{"compound": "the reactant complex of the gas-phase reaction HfCp2Cl2 + Si(OH)(NH2)3 → Hf(OSi(NH2)3)Cp2Cl + HCl", "system": "singlet; second reactant: a molecular model of a silanol on nitride; surface modeled: silicon nitride", "method": "ωB97X-D3(BJ)", "hydrogen–chlorine distance for the bond that the reaction forms [Å]": 2.30, "MBO(H–Cl) for the bond formed during the reaction": 0.09}
{"compound": "nitrogen substituting for oxygen in amorphous InGaZnO4 with a low density of 4.75 g/cm³", "system": "O site, original bond lengths 1.82 Å (Ga), 2.07 Å (In), 2.17 Å (In), Fermi energy at the CBM, relative to ½N2 and ½O2", "method": "HSE06", "remark": "a learned potential made the glass; not checked against measurements, and a related check on crystals missed; a single hole may be bound too weakly; one site in one model", "formation energy at charge 0 [eV]": 4.69}
{"compound": "lone W adatom on an Mg-doped W(110) surface (1/4 of top-layer sites substituted)", "method": "transition-state theory on RPBE with r²SCAN+rVV10's prefactor", "remark": "not checked against measurements; the added element's arrangement is assumed", "hop frequency per pathway in the easiest direction at 25 °C [s⁻¹]": 1.6e-32, "hop frequency per pathway in the easiest direction at 100 °C [s⁻¹]": 1.4e-23, "hop frequency per pathway in the easiest direction at 250 °C [s⁻¹]": 2.3e-13, "hop frequency per pathway in the easiest direction at 400 °C [s⁻¹]": 1.1e-07}
{"compound": "amorphous multicomponent oxide with In, Ga and Zn cations in a mole ratio of 4:1:1", "system": "Ga atom (with a share of the trapped electrons; neighbours O at 1.81, 1.87 and 1.93 Å; nearest metal In at 2.90 Å; 1.49 Å from the defect) at an O vacancy (charge 0; the missing O was bonded to 3 In and 1 Ga; nearest metals Ga at 1.5 Å, In at 1.8 Å, In at 2.3 Å, In at 2.8 Å and In at 3.8 Å)", "method": "HSE06 on r²SCAN geometries", "remark": "such values missed their lab check; a learned potential made the glass", "⁷¹Ga NMR quadrupolar coupling parameter C_Q [MHz]": -21.4, "quadrupolar asymmetry": 0.71}
{"compound": "aqueous [BiCl2(OH)(H2O)2]", "system": "distorted square pyramidal, singlet", "method": "ωB97M-V/SMD//B3LYP-D4 with no outer waters", "IAO charge on Bi [e]": 1.55, "IAO atomic charge averaged over the Cl ligands [e]": -0.60, "net charge of the coordinated OH group in the intrinsic atomic orbital basis [e]": -0.55, "mean IAO partial charge on the H₂O ligands [e]": 0.10, "maximum hydrogen IAO charge [e]": 0.428}
{"compound": "OH-terminated α-cristobalite SiO2(101) bearing 4.9 single Si–OH groups per square nanometer", "system": "Ge atom (in C6H20GeHfN3O3; bonded to 3 O, and to O of the surface) of the adsorbed product of the step Ge-O-H* + Hf(NMe2)4 → Ge-O-Hf(NMe2)3* + HNMe2 (earlier: GeCl4 binds at O-H and loses Cl as HCl, then H2O replaces the grafted group's Cl with OH, releasing HCl (three times)), surface coverage 0.61 nm⁻²", "method": "r²SCAN+rVV10", "remark": "the product may have lower forms", "shortest Ge–O bond [Å]": 1.74, "longest Ge-O bond distance [Å]": 1.76, "adsorbate–substrate bond distance d(Ge–O) [Å]": 1.74, "vertical distance above the highest heavy atom of the adsorbate-free surface [Å]": 1.2}
{"compound": "[Zr(H2PO4)(OH)(H2O)6]2+ cation in aqueous media", "system": "dodecahedral, singlet, ligand bound by 1 phosphoryl O, protonated at phosphoryl O ×2; ligand, in any protonation state: phosphate", "method": "ωB97M-V/SMD//B3LYP-D4 with no outer waters", "Wiberg bond order from Zr to the ligand's phosphoryl O": 0.61, "zirconium–hydroxo Wiberg bond order (WBO)": 0.94, "lowest Zr–OH2 Wiberg bond index": 0.30, "Zr–H₂O Wiberg bond order (highest value)": 0.36}
{"compound": "Si(100)-(2×1) surface with every surface dimer terminated by one F per atom", "system": "etch step F2(g) → F (on a further Si) + F (on its neighbour Si and the site's own Si), with the surface's Si-Si (the named bond) parted (the first reaction of F2 near the Si-Si back bond of (*Si)2(*SiF)SiF), A = 1.18 nm² per surface cell", "method": "rev-vdW-DF2//r²SCAN+rVV10", "remark": "not checked against measurements", "adsorption energy of the unreacted molecule (negative = exothermic) [eV]": -0.17, "reaction energy relative to the separated reactants [eV]": -5.63}
{"compound": "short-circuited SrRuO3/BaTiO3/SrRuO3 (001) capacitor with a tetragonal P4mm film and SrO-terminated electrodes", "system": "17 cation layers, TiO2-terminated, -2% biaxial strain, cubic perovskite SrRuO3 strained to match the film, abrupt interfaces, single domain", "method": "r²SCAN+rVV10", "remark": "not checked against measurements; sensitive to spin; a band edge is near the Fermi level in r2SCAN+rVV10, so carriers may spill into the film", "internal electric field along the film normal (positive along the polarization) [MV/cm]": -3.7}
{"compound": "amorphous multicomponent oxide with In, Ga and Zn cations in a mole ratio of 2:1:1", "system": "O atom (bonded to 1 In and 3 Zn; 3.12 Å from the defect) (the higher in shift of 2 such) at interstitial H (charge -1; as H on metal; nearest metals Zn at 1.6 Å, In at 2.1 Å, Ga at 2.7 Å, Zn at 2.8 Å and In at 3.2 Å)", "method": "r2SCAN", "remark": "not checked against measurements; a learned potential made the glass; usually not the lowest form at this charge; without the cell's charged background, about 0.2 eV higher per unit of positive charge; with the core hole its sign may differ", "initial-state O 1s core-level binding energy shift relative to the O average in the defect-free film [eV]": 0.16, "initial-state O 1s core-level binding energy shift relative to the same atom in the defect-free structure [eV]": 0.24}
{"compound": "V_Al on Al-terminated I4/mmm Al4Ca(101)", "system": "without reconstruction, thermodynamically most stable termination", "method": "PBEsol + transition-state theory with r²SCAN vibrations", "remark": "the same calculation in r2SCAN missed its lab check on pure metals' adatoms; this ideal face wouldn't be stable in equilibrium", "log10 of the surface-defect hopping diffusivity in cm²/s at 300 °C, transverse to [010]": -5.3, "log10 of the mass-transfer surface diffusivity δs·Ds in cm^3/s across [010] at 100 °C, stoichiometric composition": -16.8, "log10 of the mass-transfer surface diffusivity δs·Ds in cm^3/s across [010] at 300 °C, stoichiometric composition": -13.3, "log10 of the mass-transfer surface diffusivity δs·Ds in cm^3/s across [010] at 400 °C, stoichiometric composition": -12.4}
{"compound": "unrelaxed (coherent) Si0.75Ge0.25(001)-(2×1) layer with the in-plane lattice of Si, −1.0% strain, Cl-terminated surface", "system": "reaction SiH4(g) + Cl* → H* + SiH3Cl(g) (exchange with a surface group; the two bonds swap partners) at a surface Si atom, lateral cell area of 2.36 nm²", "method": "ωB97M-V//r²SCAN+rVV10 with a CCSD(T) cluster correction", "remark": "not checked against measurements; includes a rearrangement after desorption; one random arrangement of the alloy", "ΔE‡_overall, largest rise from any state to a subsequent one, desorption step included [eV]": 1.70}
{"compound": "hexagonal tungsten monocarbide (WC)", "space_group": "P-6m2", "system": "self-supporting film (orientation (0001), thickness 2.98 nm), 21 atomic layers, W-terminated on both sides, T = 300 K, transport along [11-20]", "method": "RPBE on rescaled r²SCAN geometries", "remark": "not checked against measurements", "G_ball/W (ΔEF = -0.2 eV) [G₀/nm]": 15.6, "G_ball/W (ΔEF = -0.1 eV) [G₀/nm]": 14.2, "G_ball/W (ΔEF = +0.1 eV) [G₀/nm]": 10.4, "G_ball/W (ΔEF = +0.2 eV) [G₀/nm]": 9.24}
{"compound": "an isolated pair of neutral P and Au atoms", "system": "lowest electronic state found, relative to the separate atoms", "method": "scalar-relativistic CCSD(T)", "remark": "not checked against measurements", "two-body interaction energy at 0.5 Å separation [eV]": 1684.0, "two-body interaction energy at 0.6 Å separation [eV]": 938.1, "two-body interaction energy at 0.7 Å separation [eV]": 559.2, "two-body interaction energy at 0.8 Å separation [eV]": 345.5, "two-body interaction energy at 0.9 Å separation [eV]": 213.0, "two-body interaction energy at 1 Å separation [eV]": 131.3}
{"compound": "Cu3Au-type PtCu3", "system": "(110) single crystal, transport along [001], fully diffuse surface scattering (p = 0)", "method": "r²SCAN + a Boltzmann size-effect model", "remark": "not checked against measurements; its bulk resistivity comes from a calculation that missed its lab check", "electrical resistivity as a 5 nm thin film at 295 K [uOhm cm]": 10.1, "electrical resistivity as a 10 nm thin film at 295 K [uOhm cm]": 6.91, "electrical resistivity as a 20 nm thin film at 295 K [uOhm cm]": 5.10}
{"compound": "bond scission CH3OH(a) → CH2OH(a) + H(a) on Ru(10-15) with an ethylbenzene adlayer of 1.8 molecules/nm²", "system": "1.69 nm² cell, PhEt: ethylbenzene", "method": "optB88-vdW//rev-vdW-DF2", "remark": "the same calculation in rev-vdW-DF2 missed its lab check on clean surfaces' barriers", "forward activation barrier from the adsorbed reactant [eV]": 0.60, "activation barrier for the back reaction starting from separately adsorbed products [eV]": 0.85}
{"compound": "gas-phase ion-pair formation e⁻ + SiHMe3 → SiHMe2⁺ + CH3⁻ + e⁻", "method": "PBE0-D3(BJ)//ωB97X-D3(BJ)", "remark": "not checked against measurements", "0 K thermochemical limit for the reaction [eV]": 10.58}
{"compound": "wurtzite-type AlN with zinc substituted on 8.33% and titanium on 8.33% of the cation sites", "system": "(0001) film, biaxial strain ε = +1%, one Al40Zn4Ti4N48 quasirandom cell, no domain walls", "method": "r²SCAN+rVV10", "clamped-ion piezoelectric coefficient e33 [C m⁻²]": -0.51, "internal-strain contribution to the piezoelectric constant e33 [C m⁻²]": 2.48, "clamped-ion elastic modulus C33 [GPa]": 428}
{"compound": "fully oxygen-covered TiN(111), with the O adatoms extending the N sublattice and a third of them carrying H", "system": "surface O atom (bonded to 3 Ti, and to B of the adsorbate; level with the adsorbate-free surface's top heavy atom) beside intact adsorbed BF3, surface coverage 1.08 nm⁻²", "method": "r²SCAN on r²SCAN+rVV10 geometries", "remark": "an idealized termination", "Bader charge on O in the ground state [e]": -1.43, "final-state partial charge on O from Bader analysis, including the charge of the core hole [e]": -0.89}
{"compound": "amorphous multicomponent oxide with In, Ga and Zn cations in a mole ratio of 3:1:2", "system": "O atom (of a hydroxyl; neighbours Zn at 2.01 Å (which has 5 O), Zn at 2.04 Å (4 O), Zn at 2.08 Å (5 O); H at 1.007 Å; 1.01 Å from the defect) at interstitial H (charge +1; as a hydroxyl; nearest metals Zn at 2.3 Å, Zn at 2.3 Å, Zn at 2.5 Å, In at 2.6 Å and In at 2.7 Å)", "method": "r2SCAN", "remark": "not checked against measurements; a learned potential made the glass; without the cell's charged background, about 0.2 eV higher per unit of positive charge; with the core hole its sign may differ", "initial-state O 1s core-level binding energy shift relative to the O average in the defect-free film [eV]": 0.11, "initial-state O 1s core-level binding energy shift relative to the same atom in the defect-free structure [eV]": 0.79}
{"compound": "the product complex of the gas-phase ligand exchange SiF4 + Zn(C2H5)2 → SiF3CH2CH3 + Zn(C2H5)F", "system": "singlet", "method": "ωB97X-D3(BJ)", "Si-F internuclear distance for the bond broken in going from reactants to products [Å]": 3.04, "MBO(Si–F) for the bond broken during the reaction": 0.04, "Zn-C internuclear distance for the bond broken in going from reactants to products [Å]": 4.26, "MBO(Zn–C) for the bond broken during the reaction": 0.00, "silicon–carbon distance for the bond that the reaction forms [Å]": 1.83, "MBO(Si–C) for the bond formed during the reaction": 1.15}
{"compound": "appearance of I⁺ from gaseous IrOI2 under electron impact (co-products: IrOI + 2 e⁻)", "method": "r²SCAN-D4//ωB97X-D3(BJ)", "remark": "not checked against measurements; includes a large, rough spin-orbit shift; a ground state's spin is unsure", "0 K thermochemical limit for the reaction [eV]": 12.90}
{"compound": "the aqueous conversion of [MoOCl2(OH)2(H2O)]⁻ (octahedral, doublet) to [MoOCl2(OH)2]⁻ (trigonal bipyramidal, doublet)", "system": "balanced by liquid water", "method": "ωB97M-V/SMD//B3LYP-D4 with 12 explicit outer waters and a learned potential's vibrations", "remark": "not checked against measurements; unsure by about 10 kJ/mol", "ΔG°(25 °C) [kJ/mol]": 2.0}
{"compound": "gas-phase DEA channel Si(SiH3)F + e⁻ → SiF⁻ + SiH3", "method": "ωB97M-V//ωB97X-D3(BJ)", "remark": "not checked against measurements", "0 K thermochemical limit for the reaction [eV]": 1.70}